crystal & symmetry & case & theory & remark & result \\
\hline
Ga1 Sr1 & C2/m, No. 12 & - & PBEsol & - & maximum phonon frequency at Γ (simulation cell) 234.3 cm⁻¹ \\
Co2 Ge2 Hf1 & I4/mmm, No. 139 & - & PET-OMat-S (machine-learned potential) & - & maximum phonon frequency at Γ (simulation cell) 349.3 cm⁻¹ \\
F3 In1 V1 & Pm-3m, No. 221 & biaxial ε$_{∥}$ = -3%, (111) plane & PBEsol & - & maximum phonon frequency at Γ (simulation cell) 475.2 cm⁻¹; highest spin moment of any atom 2.276 μB; E$_{strained}$ − E$_{unstrained}$ 2.671 meV/atom; average of the two in-plane principal stresses (tension taken as positive) -1.337 GPa \\
Pb2ZnO2Cl2 & C2/m & - & rVV10+U & - & maximum phonon frequency at Γ (simulation cell) 549.9 cm⁻¹ \\
AlB2-type LuB$_{2}$ & - & - & HSE06 & doubtful & maximum phonon frequency at Γ (simulation cell) 743.8 cm⁻¹ \\
HfTaN & P4/nmm & - & PET-OMat-S (machine-learned potential) & - & maximum phonon frequency at Γ (simulation cell) 561.6 cm⁻¹ \\
Cd3 Mg1 S4 & I-42m, No. 121 & - & r2SCAN & - & maximum phonon frequency at Γ (simulation cell) 340.1 cm⁻¹ \\
Ag4Ge2Te5S & Cm & - & r2SCAN & - & maximum phonon frequency at Γ (simulation cell) 284.4 cm⁻¹; Ag$_{2}$GeS$_{3}$–Ag$_{2}$GeTe$_{3}$ mixing energy (Cmc21 endmembers as reference) 21.61 meV/atom \\
Br1 Ca2 F3 & Pn-3m, No. 224 & - & r2SCAN+D3(BJ)-ATM & - & maximum phonon frequency at Γ (simulation cell) 383.0 cm⁻¹ \\
L12-ordered CoPd$_{3}$ & - & - & EAM (force field) & - & maximum phonon frequency at Γ (simulation cell) 244.4 cm⁻¹ \\
Cu2 S2 Si1 Te1 & Imm2, No. 44 & - & r2SCAN & - & maximum phonon frequency at Γ (simulation cell) 523.8 cm⁻¹ \\
S2 Se6 Sn2 Ti1 Zr1 & Cm, No. 8 & - & rVV10 & - & maximum phonon frequency at Γ (simulation cell) 291.2 cm⁻¹ \\
Hg3 Mg1 Se7 Zn3 & P1, No. 1 & - & HSE06 & - & maximum phonon frequency at Γ (simulation cell) 283.9 cm⁻¹; Hg$_{3}$Zn$_{4}$Se$_{7}$–Hg$_{3}$Mg$_{4}$Se$_{7}$ mixing energy (R3 endmembers as reference) 1.682 meV/atom \\
As2 S1 Se2 & Immm, No. 71 & - & MACE-MPA-0 (machine-learned potential) & - & maximum phonon frequency at Γ (simulation cell) 241.6 cm⁻¹ \\
H2 S3 Se1 Y2 & Pm, No. 6 & - & HSE06+D3 & - & maximum phonon frequency at Γ (simulation cell) 2681 cm⁻¹; YHSe$_{2}$–YHS$_{2}$ mixing energy (Pmn21 endmembers as reference) 2.057 meV/atom \\
Cd1 In6 O12 Sr3 Te1 & R3m, No. 160 & - & r2SCAN & - & maximum phonon frequency at Γ (simulation cell) 674.8 cm⁻¹; Sr$_{4}$In$_{6}$O$_{12}$Te–Cd$_{4}$In$_{6}$O$_{12}$Te mixing energy (I-43m endmembers as reference) -2.756 meV/atom \\
Ca2CuBi & Immm & - & PBEsol & - & maximum phonon frequency at Γ (simulation cell) 192.1 cm⁻¹ \\
Br3 Cl2 I1 Li6 & P1, No. 1 & - & r2SCAN & - & maximum phonon frequency at Γ (simulation cell) 374.2 cm⁻¹; Li$_{3}$ClI$_{2}$–Li$_{3}$ClBr$_{2}$ mixing energy (Imm2 endmembers as reference) 3.666 meV/atom \\
SiGe5O12 & P1 & - & PBEsol & - & maximum phonon frequency at Γ (simulation cell) 1017 cm⁻¹; SiO$_{2}$–GeO$_{2}$ mixing energy (C2/c endmembers as reference) 5.978 meV/atom \\
Bi1 Br1 Se1 & P2$_{1}$/m, No. 11 & - & rVV10 & - & maximum phonon frequency at Γ (simulation cell) 169.4 cm⁻¹ \\
Bi3 Rb3 S1 Se3 Te2 & Cm, No. 8 & - & PBEsol & - & maximum phonon frequency at Γ (simulation cell) 192.3 cm⁻¹ \\
Cu3 La1 O6 Y2 & C2/m, No. 12 & - & r2SCAN & - & maximum phonon frequency at Γ (simulation cell) 672.7 cm⁻¹; LaCuO$_{2}$–YCuO$_{2}$ mixing energy (R-3m endmembers as reference) 9.261 meV/atom \\
Cd1 Hg3 Se4 & P-43m, No. 215 & - & PBEsol & - & maximum phonon frequency at Γ (simulation cell) 177.5 cm⁻¹; CdSe–HgSe mixing energy (F-43m endmembers as reference) 3.259 meV/atom \\
Ir3 Mn1 & P4/mmm, No. 123 & ε$_{biax}$ = +2.25% in the (110) plane, all other strains zero & PET-OMat-S (machine-learned potential) & not the ground state & maximum phonon frequency at Γ (simulation cell) 224.5 cm⁻¹; E$_{strained}$ − E$_{unstrained}$ 25.84 meV/atom; average of the two in-plane principal stresses (tension taken as positive) 12.44 GPa \\